Calculated properties

Experiment gives Al2O3 (corundum, R-3c) a shear modulus of 152 GPa (ceramic, 99.5% purity). Experiment gives Al2O3 (phase not stated) a Young's modulus of 400 GPa (fiber). Calculations on Rh2O3(II)-type Al₂O₃ with MACE-MPA-0 (machine-learned potential) yield a VRH shear modulus G of 147.9 GPa and a Young's modulus (Voigt–Reuss–Hill average) of 367.1 GPa. With PET-OMAD-S (machine-learned potential), we obtain for PtAu (space group P4/mmm) a VRH shear modulus G of 33.37 GPa, a Young's modulus (Voigt–Reuss–Hill average) of 95.26 GPa, a stiffness matrix element C11 of 285.1 GPa, a stiffness matrix element C12 of 168.0 GPa, a stiffness matrix element C13 of 203.8 GPa and a stiffness matrix element C33 of 241.8 GPa. Calculations on trigonal AlSc₂N₃ (space group P3̄m1, no. 164) with PBE yield a VRH shear modulus G of 144.8 GPa, a Young's modulus (Voigt–Reuss–Hill average) of 353.7 GPa, a stiffness matrix element C11 of 427.1 GPa, a stiffness matrix element C12 of 120.6 GPa and a stiffness matrix element C13 of 87.07 GPa. Calculations on orthorhombic FePdPtNi (space group Pmmm, no. 47) with EAM (force field) yield a VRH shear modulus G of 52.18 GPa and a Young's modulus (Voigt–Reuss–Hill average) of 143.7 GPa. With PBE, we obtain for Si7Ge (space group P-43m) (on the lattice of SnSi7) a VRH shear modulus G of 57.27 GPa, a Young's modulus (Voigt–Reuss–Hill average) of 132.4 GPa, a stiffness matrix element C11 of 124.9 GPa, a stiffness matrix element C12 of 33.85 GPa and a stiffness matrix element C44 of 66.76 GPa. With PET-MAD-S 1.6 (machine-learned potential), we obtain for hexagonal CdZnSi (space group P6̄m2, no. 187) a VRH shear modulus G of 7.46 GPa, a Young's modulus (Voigt–Reuss–Hill average) of 21.51 GPa, a stiffness matrix element C11 of 94.59 GPa, a stiffness matrix element C12 of 80.70 GPa, a stiffness matrix element C13 of 46.47 GPa and a stiffness matrix element C33 of 59.77 GPa. Calculations on monoclinic GeSSe (space group P2₁/m, no. 11) with PBE+D3(BJ) yield a VRH shear modulus G of 23.12 GPa, a Young's modulus (Voigt–Reuss–Hill average) of 57.98 GPa and a Voigt-Reuss-Hill Poisson ratio ν_VRH of 0.254. In the lab, GaP (zincblende, F-43m) shows a shear modulus of 58 GPa (isotropic polycrystal average) and a Young's modulus of 142.9 GPa (isotropic polycrystal average). With PET-OMat-S (machine-learned potential), we obtain for rhombohedral GaP (space group R3̄m, no. 166) a VRH shear modulus G of 46.75 GPa, a Young's modulus (Voigt–Reuss–Hill average) of 113.8 GPa and a total energy with respect to the Pa3̄ structure of -35.77 meV atom⁻¹. Calculations on HfZr3S8 (space group P-42m) with SevenNet-0 (machine-learned potential) (remark: doubtful: the cell is unstable against strain in DFT) yield a VRH shear modulus G of 18.76 GPa, a Young's modulus (Voigt–Reuss–Hill average) of 53.51 GPa, a Voigt-Reuss-Hill Poisson ratio ν_VRH of 0.426, a longitudinal wave velocity of the polycrystalline aggregate of 5.537 km/s, a transverse elastic wave velocity in the polycrystal of 1.987 km/s and a Debye temperature from elastic constants of 245.0 K. With MACE-MPA-0 (machine-learned potential), we obtain for cubic Ti₄C₃N (space group Pm3̄m, no. 221) (in the Hf₄C₃N lattice) a VRH shear modulus G of 118.7 GPa, a Young's modulus (Voigt–Reuss–Hill average) of 266.1 GPa, a stiffness matrix element C11 of 229.5 GPa, a stiffness matrix element C12 of 60.81 GPa, a stiffness matrix element C44 of 149.3 GPa and a Voigt-Reuss-Hill Poisson ratio ν_VRH of 0.121. With GFN1-xTB (tight binding), we obtain for Al2PAs (space group R3m) a VRH shear modulus G of 32.70 GPa, a Young's modulus (Voigt–Reuss–Hill average) of 84.60 GPa, a stiffness matrix element C11 of 120.1 GPa, a stiffness matrix element C12 of 46.59 GPa, a stiffness matrix element C13 of 38.14 GPa and a stiffness matrix element C33 of 128.6 GPa. With SevenNet-l3i5 (machine-learned potential), we obtain for trigonal Sn₅Si₃ (space group P3m1, no. 156) a VRH shear modulus G of 15.98 GPa, a Young's modulus (Voigt–Reuss–Hill average) of 43.46 GPa, a stiffness matrix element C11 of 71.34 GPa, a stiffness matrix element C12 of 39.15 GPa, a stiffness matrix element C13 of 39.36 GPa and a stiffness matrix element C33 of 88.90 GPa. With SevenNet-l3i5 (machine-learned potential), we obtain for trigonal InGaAlAs₃ (space group P3m1, no. 156) a VRH shear modulus G of 27.26 GPa, a Young's modulus (Voigt–Reuss–Hill average) of 70.44 GPa, a stiffness matrix element C11 of 96.63 GPa, a stiffness matrix element C12 of 37.77 GPa, a stiffness matrix element C13 of 34.40 GPa and a stiffness matrix element C33 of 102.2 GPa. Calculations on cubic Rb₂S (space group Fm3̄m, no. 225) (in the K₂S lattice) with PBE yield a VRH shear modulus G of 7.87 GPa, a Young's modulus (Voigt–Reuss–Hill average) of 21.63 GPa, a stiffness matrix element C11 of 41.88 GPa, a stiffness matrix element C12 of 22.03 GPa and a stiffness matrix element C44 of 6.73 GPa. Calculations on monoclinic In₄Ga₂P₃As₃ (space group Cm, no. 8) with PET-OMAD-S (machine-learned potential) yield a VRH shear modulus G of 30.50 GPa and a Young's modulus (Voigt–Reuss–Hill average) of 78.43 GPa. Calculations on trigonal HgZn₇S₆Te₂ (space group P3m1, no. 156) with Stillinger-Weber (force field) yield a VRH shear modulus G of 34.59 GPa, a Young's modulus (Voigt–Reuss–Hill average) of 93.15 GPa, a stiffness matrix element C11 of 175.4 GPa, a stiffness matrix element C12 of 90.17 GPa, a stiffness matrix element C13 of 67.21 GPa and a stiffness matrix element C33 of 128.9 GPa. In the lab, TiN (Fm-3m) shows a shear modulus of 176.2 GPa, a Young's modulus of 350 GPa, a C11 of 631 GPa (cubic), a C12 of 165 GPa (cubic), a C44 of 163 GPa (cubic) and a Poisson's ratio of 0.25. Calculations on rock salt TiN with MACE-MPA-0 (machine-learned potential) yield a VRH shear modulus G of 163.9 GPa, a Young's modulus (Voigt–Reuss–Hill average) of 401.3 GPa, a stiffness matrix element C11 of 542.7 GPa, a stiffness matrix element C12 of 92.24 GPa, a stiffness matrix element C44 of 132.3 GPa and a Voigt-Reuss-Hill Poisson ratio ν_VRH of 0.224. Calculations on In8P3As5 (space group Pm) (Pm order with 46% unlike pairs) with GFN1-xTB (tight binding) yield a VRH shear modulus G of 17.58 GPa, a Young's modulus (Voigt–Reuss–Hill average) of 47.91 GPa, an E − E(Amm2 order, 42% unlike pairs) of -1.290 meV atom⁻¹, a Voigt-Reuss-Hill Poisson ratio ν_VRH of 0.362, a calculated Vickers hardness (empirical relation) of 2.655 GPa and a longitudinal wave velocity of the polycrystalline aggregate of 3.942 km/s. With MACE-MPA-0 (machine-learned potential), we obtain for isoferroplatinum (Pt₃Fe) (remark: not the ground state) a VRH shear modulus G of 99.54 GPa, a Young's modulus (Voigt–Reuss–Hill average) of 263.3 GPa, a stiffness matrix element C11 of 346.9 GPa, a stiffness matrix element C12 of 198.1 GPa, a stiffness matrix element C44 of 121.0 GPa and a Voigt-Reuss-Hill Poisson ratio ν_VRH of 0.323. Calculations on TaNb7N8 (space group P2/m) with MACE-MPA-0 (machine-learned potential) yield a VRH shear modulus G of 77.98 GPa and a Young's modulus (Voigt–Reuss–Hill average) of 214.5 GPa. With PET-OMat-S (machine-learned potential), we obtain for rhombohedral GeSi₄C₅ (space group R3m, no. 160) a VRH shear modulus G of 173.6 GPa, a Young's modulus (Voigt–Reuss–Hill average) of 403.8 GPa, a stiffness matrix element C11 of 451.4 GPa, a stiffness matrix element C12 of 96.32 GPa, a stiffness matrix element C13 of 48.84 GPa and a stiffness matrix element C33 of 505.3 GPa. With MACE-MPA-0 (machine-learned potential), we obtain for Sn3Ge4Si3 (space group Cm) a VRH shear modulus G of 25.37 GPa, a Young's modulus (Voigt–Reuss–Hill average) of 66.67 GPa, a Voigt-Reuss-Hill Poisson ratio ν_VRH of 0.314, a calculated Vickers hardness (empirical relation) of 3.830 GPa, a longitudinal wave velocity of the polycrystalline aggregate of 4.436 km/s and a transverse elastic wave velocity in the polycrystal of 2.309 km/s. With PET-OMat-S (machine-learned potential), we obtain for monoclinic V₂Co₃Cu₃ (space group C2/m, no. 12) a VRH shear modulus G of 77.92 GPa, a Young's modulus (Voigt–Reuss–Hill average) of 204.9 GPa, a Voigt-Reuss-Hill Poisson ratio ν_VRH of 0.315, a longitudinal wave velocity of the polycrystalline aggregate of 5.844 km/s, a transverse elastic wave velocity in the polycrystal of 3.037 km/s and a Debye temperature from elastic constants of 447.9 K. With MACE-MPA-0 (machine-learned potential), we obtain for tetragonal Cu₂ZnHfSe₄ (space group I4̄, no. 82) a VRH shear modulus G of 15.64 GPa, a Young's modulus (Voigt–Reuss–Hill average) of 42.99 GPa, a stiffness matrix element C11 of 74.64 GPa, a stiffness matrix element C12 of 48.96 GPa, a stiffness matrix element C13 of 49.05 GPa and a stiffness matrix element C33 of 70.52 GPa. With PET-MAD-S 1.6 (machine-learned potential), we obtain for triclinic LuAgTa₄O₁₂ (space group P1̄, no. 2) a VRH shear modulus G of 52.42 GPa, a Young's modulus (Voigt–Reuss–Hill average) of 135.9 GPa, a Voigt-Reuss-Hill Poisson ratio ν_VRH of 0.296, a longitudinal wave velocity of the polycrystalline aggregate of 4.705 km/s, a transverse elastic wave velocity in the polycrystal of 2.531 km/s and a Debye temperature from elastic constants of 353.2 K. With EAM (force field), we obtain for hexagonal PdCoNi (space group P6̄m2, no. 187) a VRH shear modulus G of 47.93 GPa, a Young's modulus (Voigt–Reuss–Hill average) of 130.3 GPa, a Voigt-Reuss-Hill Poisson ratio ν_VRH of 0.359, a longitudinal wave velocity of the polycrystalline aggregate of 4.704 km/s, a transverse elastic wave velocity in the polycrystal of 2.205 km/s and a Debye temperature from elastic constants of 317.7 K. With PBEsol, we obtain for rhombohedral MgGeN₂ (space group R3m, no. 160) a VRH shear modulus G of 69.97 GPa, a Young's modulus (Voigt–Reuss–Hill average) of 179.8 GPa, a stiffness matrix element C11 of 260.9 GPa, a stiffness matrix element C12 of 94.61 GPa and a stiffness matrix element C13 of 59.97 GPa. Calculations on cubic Nb₄C₃N (space group Pm3̄m, no. 221) with PBE yield a VRH shear modulus G of 196.1 GPa, a Young's modulus (Voigt–Reuss–Hill average) of 484.1 GPa, a stiffness matrix element C11 of 667.8 GPa, a stiffness matrix element C12 of 121.7 GPa, a stiffness matrix element C44 of 156.8 GPa and a Voigt-Reuss-Hill Poisson ratio ν_VRH of 0.234. Calculations on orthorhombic SiGe (space group Imm2, no. 44) with PBEsol yield a VRH shear modulus G of 55.33 GPa and a Young's modulus (Voigt–Reuss–Hill average) of 135.2 GPa. Calculations on monoclinic SnSi₂S₆ (space group C2, no. 5) with MACE-MPA-0+D3(BJ) (machine-learned potential) yield a VRH shear modulus G of 17.36 GPa, a Young's modulus (Voigt–Reuss–Hill average) of 44.30 GPa, a Voigt-Reuss-Hill Poisson ratio ν_VRH of 0.276, a longitudinal wave velocity of the polycrystalline aggregate of 4.345 km/s, a transverse elastic wave velocity in the polycrystal of 2.417 km/s and a Debye temperature from elastic constants of 282.6 K. With EAM (force field), we obtain for trigonal NiCuAl (space group P3m1, no. 156) (remark: doubtful: it relaxed to a cell whose proportions differ from the given one's by over 8%) a VRH shear modulus G of 24.66 GPa, a Young's modulus (Voigt–Reuss–Hill average) of 65.89 GPa, a stiffness matrix element C11 of 109.5 GPa, a stiffness matrix element C12 of 48.77 GPa, a stiffness matrix element C13 of 38.89 GPa and a stiffness matrix element C33 of 131.0 GPa. Calculations on InAl3Sb4 (space group P-4m2) (on the lattice of GaAl3Sb4) with PET-MAD-S 1.6 (machine-learned potential) yield a VRH shear modulus G of 23.81 GPa, a Young's modulus (Voigt–Reuss–Hill average) of 62.90 GPa, a stiffness matrix element C11 of 96.88 GPa, a stiffness matrix element C12 of 31.09 GPa, a stiffness matrix element C13 of 48.12 GPa and a stiffness matrix element C33 of 77.49 GPa.